Crystal; Functional; Remark; log10 k_des (s⁻¹) at 200 °C; log10 k_des (s⁻¹) at 300 °C; log10 k_des (s⁻¹) at 400 °C
CH3CCH adsorbate on Rh(211); detailed balance with unit sticking on r²SCAN+rVV10//rev-vdW-DF2; "the same calculation in rev-vdW-DF2 missed its lab check on binding energies; the slab's lower magnetic state isn't used"; -18.8; -12.5; -8.0
N2/MoSi2(110) (tetragonal phase, Mo/Si-terminated); detailed balance with unit sticking on optB88-vdW//rev-vdW-DF2; the same calculation in rev-vdW-DF2 missed its lab check on binding energies; 5.3; 7.0; 8.2
CH2CO adsorbate on Mo(111); detailed balance with unit sticking on RPBE//rev-vdW-DF2; the same calculation in rev-vdW-DF2 missed its lab check on binding energies; -2.0; 1.4; 3.7
adsorbed SiF3I on Si–Ti-terminated C54-TiSi2(131) (lattice constants ordered a < b < c); detailed balance with unit sticking on rev-vdW-DF2; this method missed its lab check on binding energies; 7.6; 9.0; 10.0